We ran LDA on ScTaN2O (space group Ima2) (remark: doubtful: it includes the strain energy of another functional's geometry) and found that its formation energy is -2.41 eV/atom.
When NbPtSi (space group Pnma) is calculated with LDA (remark: doubtful: it includes the strain energy of another functional's geometry), the formation energy is -0.85 eV/atom.
When YCuMo2O8 (space group P-1, triclinic) is calculated with PBEsol, the formation energy is -2.18 eV/atom.
When Sc4Rh8Zn2CdGa (space group I4/mmm) is calculated with BEEF-vdW, the formation energy is -0.80 eV/atom.
When MgGa2GeO6 (space group C2/c, monoclinic) is calculated with r²SCAN, the formation energy is -2.09 eV/atom.
When In5GaSb6 (space group C2, monoclinic) is calculated with PBEsol, the formation energy is -0.08 eV/atom.
We ran SevenNet-l3i5 (machine-learned potential) on ordered Ba0.5Sr1.5IrO4 (space group Amm2, orthorhombic) and found that its formation energy is -1.90 eV/atom.
We ran r²SCAN on MgP2 (space group Pna21, orthorhombic) and found that its formation energy is -0.48 eV/atom.